PBEsol on HSE06 geometries run on diamond-cubic Ge (Fd-3m), Y on Ge's site, at the measured lattice, charge 0, spin 1/2, about C3v symmetry, nucleus: Ge with 4 Ge at 2.46 to 2.52 Å, 2.52 Å from the atom with the most spin, mean of 3 alike (remark: this charge is never the stable one; probably depends on the cell's size; sensitive to the k-mesh; the isotropic part lacks core polarization) finished: isotropic ⁷³Ge hyperfine coupling a = -9.55 MHz, axial ⁷³Ge hyperfine coupling b (A∥ = a + 2b) = -1.20 MHz